- RuCo8S8 in I4/mmm, Te substituting for S (4-fold site), 1 in 16: r²SCAN substitution energy 1.60 eV
- tetragonal intermetallic Mg5Hf3 in P4/mmm, No. 123, point defect Pb_Mg (site 3 of 3), 1 in every 20 substituted: PBEsol (remark: doubtful) substitution energy -0.28 eV
- Cu2ZnGeTe4 in I-42m, Pb substituting for Ge, 1 in 4: PBEsol+D3(BJ) (remark: doubtful: it includes the strain energy of another functional's geometry) substitution energy 0.35 eV
- NbVMnSe4 in P1, Te substituting for Se (next to 1 Mn, 1 Nb and 2 V), 1 in 16: PET-OMat-S (machine-learned potential) substitution energy 0.89 eV
- orthorhombic intermetallic Ti3TaMo8 in Immm, No. 71, point defect Cr_Mo (next to 9 Mo, 2 Ta and 3 Ti), 1 in every 24 substituted: PBEsol substitution energy 0.46 eV
- tetragonal lithium mercury bromide Li2HgBr4 in P-42m, No. 111, point defect Sb_Hg, 1 in every 4 substituted: mBEEF (remark: doubtful: it includes the strain energy of another functional's geometry) substitution energy 1.82 eV
- GeS2 in I-42d, V substituting for Ge, 1 in 16: PBEsol substitution energy -0.65 eV
- 4H-SiC in P63mc, S substituting for C (site 1 of 2), 1 in 16: PET-MAD-S 1.6 (machine-learned potential) substitution energy 2.14 eV
- tetragonal rubidium sodium magnesium phosphide RbNaMg2P2 in P4mm, No. 99, point defect Cs_Rb, 1 in every 8 substituted: PET-OMat-S (machine-learned potential) substitution energy 0.05 eV
- hexagonal tantalum zinc gallium carbide Ta4ZnGaC2 in P-6m2, No. 187, point defect Ge_Ga, 1 in every 4 substituted: HSE06 (remark: doubtful) substitution energy 0.32 eV
- cubic intermetallic Au3Cu in Pm-3m, No. 221, point defect Ag_Au, 1 in every 24 substituted: r²SCAN substitution energy -0.02 eV
- trigonal ordered CdSe0.5Te0.5 in P3m1, No. 156, point defect S_Te, 1 in every 9 substituted: r2SCAN+rVV10 substitution energy -0.68 eV
- rhombohedral lanthanum chromium sulfide LaCr6S8 in R-3, No. 148, point defect Cl_S (3-fold site), 1 in every 16 substituted: rVV10 (remark: doubtful: it includes the strain energy of another functional's geometry) substitution energy -0.11 eV
- MnCo2Ge in Fm-3m, Li substituting for Co, 1 in 16: MACE-MPA-0 (machine-learned potential) substitution energy 0.27 eV
- Y4Zn3In in R-3m, Al substituting for In, 1 in 4: BEEF-vdW (remark: doubtful: it includes the strain energy of another functional's geometry) substitution energy 0.05 eV
- hexagonal intermetallic SrAg3Ga2 in P6/mmm, No. 191, point defect Pb_Ga, 1 in every 12 substituted: MACE-MPA-0 (machine-learned potential) substitution energy 0.62 eV